Sn2Ge3Si7 (P3m1) / AM05 / density of electronic states g(E) within roughly 0.4 eV on either side of the Fermi level 0.124 states/eV per atom
Al3NPAs (P3m1, No. 156), uniaxial strain ε = +1.2% along [0001] / HSE06 / calculated band gap 0.00 eV
YInN2 (I41/amd) / PBE / B0 154 GPa
Pb3SnTi2O9 (P4/mmm) / LAK (remark: doubtful: it includes the strain energy of another functional's geometry) / E_f -2.34 eV/atom
HgZnS2 (P6_3mc, No. 186) / WC / harmonic mean of the directional hole effective masses 0.132 mₑ
Al3Zn (Pm-3m, No. 221) / r2SCAN / density of electronic states g(E) within roughly 0.2 eV on either side of the Fermi level 0.340 states/eV per atom / ⟨vF⟩ 15.17 10⁵ m/s
WTaC2 (P4/mmm, No. 123) / PBE / theoretical density 14.86 g/cc / mean nearest-neighbour (NN) spacing 2.211 Å / cell parameter a 3.127 Å / c-axis lattice parameter 4.444 Å / ⟨dNN⟩ (W site, 6-fold coordination) 2.215 Å
CdHgBr4 (P-4m2), +1.5% biaxial strain in the (001) plane, other dimensions held / PBE+D3(BJ) / mean nearest-neighbour (NN) spacing 2.658 Å / d_min(Cd–first shell) 2.642 Å / longest Cd bond length in the first coordination shell 2.642 Å
TaNb5N6 (P-62m), +1.6% biaxial strain in the (0001) plane, other dimensions held / PBEsol / density of electronic states g(E) within roughly 0.4 eV on either side of the Fermi level 0.222 states/eV per atom / E(ε) − E(0) 13.05 meV atom⁻¹ / mean biaxial stress (tension positive) 12.62 GPa
MoTi2Al (Fm-3m) / PBEsol / E_f -0.32 eV/atom
Fe5Pd4Pt (P4/mmm, No. 123) / PBEsol / theoretical density 11.28 g/cc / mean nearest-neighbour (NN) spacing 2.647 Å / cell parameter a 2.672 Å / c-axis lattice parameter 18.56 Å / avg. 1NN shell distance (Pd site) 2.702 Å
cubic zirconium dioxide (Fm-3m, No. 225), P = 2.5 GPa / PBE / calculated band gap 3.34 eV; vs measured: ZrO2 (cubic fluorite, Fm-3m) at ambient pressure: band gap 5.8 eV (indirect)
Ru4Ge3Si (R3, No. 146) / r2SCAN / E_f -0.36 eV/atom
Ge3SiO8 (C2/m), -0.8% uniaxial strain along [100] / GW (G0W0 from PBE) / calculated band gap 4.63 eV
Sr2ZrTiO6 (I4/m), -2.25% uniaxial strain along [110] / r2SCAN / calculated band gap 3.15 eV
WNb2 (P-3m1, No. 164), (0001) biaxial strain, ε = -0.5% / PBE (remark: doubtful) / ⟨vF⟩ 4.812 10⁵ m/s